Task: estimate the DFT (r2SCAN) result for CsNiCl3-type cesium cadmium tribromide.
Answer: ε_∞ 3.30